{"formula": "BaSrZr2Te6", "sg": "P-6m2", "xc": "DFT-PBEsol", "density of states within about 0.2 eV of the Fermi level [states/eV per atom]": 0.426}